Computed values

* TiSiN2O (space group Cc, #9): r²SCAN lattice constant a 9.546 Å, lattice constant b 5.802 Å, lattice constant c 5.084 Å, density 2.830 g/cm³, mean distance to the nearest neighbour 1.707 Å, β of the conventional cell 90.26 °
* GaB2P3 (space group P3m1, #156): HSE06 electron effective mass 0.32 m_e